First-principles data

With r²SCAN, we obtain for an added Na atom in RuSi (Pm-3m) (having taken the site of one Si, which it pushed off) an atomic magnetic moment of sodium of 0 μB, a V_rel of 26.9 Å^3, a minimum Na-Ru distance of 2.64 angstrom and a minimum Na-Si distance of 2.72 angstrom.
Calculations on aqueous hydrolysis, with H3PO4 assisting, of the Si-O bond joining Si(CH3)3 and OSi(OH)3 in a silylated-oxide or low-k-film cluster model (3 further explicit waters, etchant at 1 mol/L, direct path with no adduct) with LC-ωPBE-D3(BJ)/SMD//B3LYP-D4 (remark: this method missed its lab check) yield a free energy of the pre-reaction complex with respect to the isolated reactants at 25 °C of 22.9 kJ/mol.
Calculations on nitrogen substituting for silicon with added hydrogen close to the interface between Si4O5N2 and Si(001) (2.1 Å into the Si from interface 1) with HSE (remark: one site in one model; the defect moves or rebonds away from this site; its rebonding leaves an atom further out short of a bond; its depth differs with its charge; this method missed its lab check) yield an a_iso (29Si, atom with the most spin, q = -1) of -446.6 MHz.
Calculations on K replacing Al (K_Al) in ordered In0.25Al0.75As (P-43m, #215) (an ordered alloy, with the pure elements as reservoirs) with HSE (remark: not checked against measurements) yield a formation energy with the Fermi level at midgap of 3.44 eV, an equilibrium charge state for a mid-gap Fermi level of -2 e, a defect formation energy ΔH_D,q (q = +1, E_F = E_V) of 3.47 eV, a defect formation energy ΔH_D,q (q = 0, E_F = E_V) of 3.77 eV, a defect formation energy ΔH_D,q (q = -1, E_F = E_V) of 4.52 eV and a defect formation energy ΔH_D,q (q = -2, E_F = E_V) of 5.59 eV.
With r2SCAN+rVV10, we obtain for the etch step *GaCl + *O + HCl(g) → *GaCl-Cl + *O-H (HCl splitting its H-Cl bond; once the site has reacted with 1 HCl) on bare amorphous InGaZnO4 (at a site with one Ga that starts bonded to O at 1.82, O at 1.85, O at 1.87 and Cl at 2.14 Å, 1.16 nm² cell) (remark: not checked against measurements; one patch of a glass that a learned potential made) a binding energy of the reactant to the surface (negative if bound) of -0.80 eV.
Calculations on O_i near the a-Al2O3/a-InGa3Zn2O8 interface (2.2 Å into the amorphous InGa3Zn2O8 from interface 1, bonded to 1 Al + 1 In + 1 Zn at charge +2, bonded to 2 Al + 1 Ga + 1 Zn at charge -2, Fermi level at the VBM of amorphous InGa3Zn2O8, against O2 molecules) with HISS (remark: one site in one model; the defect moves or rebonds away from this site; not converged with the cell's size; not checked against measurements) yield a formation energy (q = +2) of -3.12 eV.
With r2SCAN ΔSCF on r2SCAN+rVV10 geometries, we obtain for a C atom (in C2H6Al; bonded to 3 H and Al; one of 2 alike) of the adsorbed product of the step AlMe3 → AlMe2* + Me* on clean MgO(100) slab (coverage 0.71 per nm²) (remark: not checked against measurements; the product may have lower forms) a C 1s CLS (reference: C bonded to 3 H and Al in TMAl gas) of -1.85 eV, an initial-state term of the carbon 1s core-level shift (CLS), taking carbon bonded to 3 H and Al in an isolated Al(CH₃)₃ molecule as zero of -0.76 eV and a C 1s core-level shift, final-state (screening) term, referenced to C bound to 3 H and Al in gaseous Al(CH3)3 of -1.09 eV.
Calculations on the surface reaction Si2H6(ads) → 2 SiH3(ads) on Ir(111) with 3.1 preadsorbed acetylacetonate ligands per nm² (1.61 nm² cell, acac: acetylacetonate) with RPBE//rev-vdW-DF2 (remark: not checked against measurements; it may split as it lands; a bond is so stretched that an adsorbate may be little more than its pieces; the layer rearranges into a higher form than its reference, and a lower one may exist; the layer has a lower arrangement that the search missed; the search may have missed a lower arrangement of the layer) yield a ΔE_rxn (species adsorbed separately) of -1.25 eV.
Calculations on the gas-phase ligand exchange via proton transfer ZrCl4 + HN(CH3)2 → Zr(N(CH3)2)Cl3 + HCl with ωB97X-D3(BJ) yield an activation entropy at 298 K and 1 bar relative to the separated reactants on the singlet surface of -145.0 J/(mol K) and a ZPE contribution to ΔH‡ relative to the separated reactants on the singlet surface of -9.7 kJ/mol.
Calculations on Fe at an interstitial site (Fe_i) in HfB2 (P6/mmm, #191) with optB86b-vdW on r2SCAN geometries (remark: not checked against measurements; may not be converged with the cell's size; a moment differs between the k-meshes; it pushes an atom of B off its site) yield a dissolution energy of Fe, referenced to bulk Fe of 7.39 eV.
With transition-state theory on RPBE//r2SCAN+rVV10, we obtain for the etch step *NbF + *F → NbF2(g) (the Nb is an adatom, and takes F from the terrace) on Nb(110) with 3.3 F per nm² on its terrace (1.23 nm² cell) (remark: not checked against measurements; a higher saddle may lie on the way; the products lie above the transition state) a log10 of the rate constant for crossing the barrier (in s⁻¹) at 25 °C of 7.4, a log10 of the rate constant for crossing the barrier (in s⁻¹) at 250 °C of 9.8 and a log10 of the rate constant for crossing the barrier (in s⁻¹) at 600 °C of 11.1.
With PBE0-D3(BJ)/SMD//B3LYP-D4, we obtain for aqueous-phase B–O bond scission by H2O in the B(OH)2–OSi(OH)3 cluster model of borosilicate glass (1 further explicit water, in pure water, associative path) (remark: this method missed its lab check; the change with temperature is unreliable) a log10 of the Eyring rate constant per bond (s⁻¹) in pure water at 80 °C of 0.1 and a log10 of the Eyring rate constant per bond (s⁻¹) in pure water at 160 °C of 1.0.